r2SCAN-D4/SMD//B3LYP-D4 with no outer waters gives [Ru(NH$_{3}$)$_{3}$(H$_{2}$O)$_{3}$]²⁺ + NH$_{3}$ ⇌ [Ru(NH$_{3}$)$_{4}$(H$_{2}$O)$_{2}$]²⁺ + H$_{2}$O in water (remark: the same calculation in ωB97M-V/SMD missed its lab check; the method's mean absolute error on like measurements is 8.8 log units) a log stability constant (log₁₀ K) at 25 °C of 7.8.